First-principles data

Within r2SCAN+SOC, the (110) surface of AgCu2GaS4 (Pmn21) (9.7 Å film) (remark: doubtful: it includes the strain energy of another functional's geometry) is found to have a specific surface energy of 0.4 J/m^2.
Within LAK, the (100) surface of Li2CN2 (I4/mmm) (5.5 Å film) (remark: doubtful: it includes the strain energy of another functional's geometry) is found to have a specific surface energy of 0.5 J/m^2.
A (0 1 0)-oriented surface of Au5Ag (Cmmm) (12.4 Å slab) was studied in EAM (force field), where its specific surface energy equals 1.2 J/m^2.
Within EAM (force field), a (1 1 0)-oriented surface of Cu4Al (I4/m) (12.2 Å slab) is found to have a specific surface energy of 1.8 J/m^2.
A (10-10)-oriented surface of Sc2Fe3Cu (P63/mmc) (12.5 Å slab) was studied in DFT-PBEsol, where its specific surface energy equals 2.1 J/m^2.
Within PET-OMat-S (machine-learned potential), a (0 0 1)-oriented surface of Ti6CN3 (P21/m) (8.3 Å slab) is found to have a specific surface energy of 2.3 J/m^2.
Within r2SCAN+rVV10, a (10-10)-oriented surface of Zr3Ni4Si2 (P-62m) (5.4 Å slab) is found to have a specific surface energy of 2.6 J/m^2.
A (0 1 0)-oriented surface of Sc3GeTe2 (C2/c) (12.0 Å slab) was studied in PET-OMat-S (machine-learned potential), where its specific surface energy equals 1.2 J/m^2.
A (1 0 0)-oriented surface of Y2ScRh3 (Cmmm) (9.4 Å slab) was studied in DFT-r2SCAN, where its specific surface energy equals 1.5 J/m^2.
Within DFT-PBEsol, a (1 1 0)-oriented surface of Heusler NbCo2Ga (6.2 Å slab) is found to have a specific surface energy of 2.2 J/m^2.
A (1 1 0)-oriented surface of YScAuAg (P4mm) (4.9 Å slab) was studied in PET-OMAD-S (machine-learned potential), where its specific surface energy equals 1.0 J/m^2.
A (1 0 0)-oriented surface of La2PdO2 (I4/mmm) (7.9 Å slab) was studied in AM05 (remark: doubtful: it includes the strain energy of another functional's geometry), where its specific surface energy equals 0.8 J/m^2.
Within DFT (LDA), the (10-10) surface of Ti2Si (P-62m) (5.9 Å film) (remark: doubtful: it includes the strain energy of another functional's geometry) is found to have a specific surface energy of 2.7 J/m^2.
Within DFT-HSE06, a (1 1 0)-oriented surface of Co3CuAl2 (P4mm) (3.9 Å slab) (remark: doubtful: it includes the strain energy of another functional's geometry) is found to have a specific surface energy of 1.4 J/m^2.
Within DFT-PBEsol, a (1 0 0)-oriented surface of CoAgAl2 (I-4m2) (7.3 Å slab) is found to have a specific surface energy of 1.7 J/m^2.
Within DFT-r2SCAN, a (1 0 1)-oriented surface of HfTi2Si2 (P4/mbm) (10.5 Å slab) is found to have a specific surface energy of 2.4 J/m^2.
A (1 0 0)-oriented surface of Nb4Pt (Fmmm) (6.9 Å slab) was studied in SevenNet-l3i5 (machine-learned potential), where its specific surface energy equals 1.9 J/m^2.
A (11-20)-oriented surface of LaPtSbO6 (P312) (10.5 Å slab) was studied in vdW-DF2 (remark: doubtful: it includes the strain energy of another functional's geometry), where its specific surface energy equals 1.4 J/m^2.
Within HSE12, a (0 0 1)-oriented surface of Co2Pd3Ni4 (C2/m) (11.0 Å slab) (remark: doubtful: it includes the strain energy of another functional's geometry) is found to have a specific surface energy of 1.2 J/m^2.
A (1 0 0)-oriented surface of layered antiperovskite Na4OI2 (11.6 Å slab) was studied in DFT-r2SCAN, where its specific surface energy equals 0.3 J/m^2.
The (10-10) surface of SrTe (P63/mmc) (4.0 Å film) was studied in DFT-r2SCAN, where its specific surface energy equals 0.4 J/m^2.
A (11-20)-oriented surface of CdS (R3m) (8.2 Å slab) was studied in DFT (LDA) (remark: doubtful: it includes the strain energy of another functional's geometry), where its specific surface energy equals 0.5 J/m^2.
Within DFT-HSE06, a (10-10)-oriented surface of Y2Ir3Ga (P63/mmc) (14.2 Å slab) (remark: doubtful: it includes the strain energy of another functional's geometry) is found to have a specific surface energy of 2.0 J/m^2.
Within DFT (LDA), a (1 1 0)-oriented surface of Ca4ZnAl (P4/mmm) (13.0 Å slab) (remark: doubtful: it includes the strain energy of another functional's geometry) is found to have a specific surface energy of 0.7 J/m^2.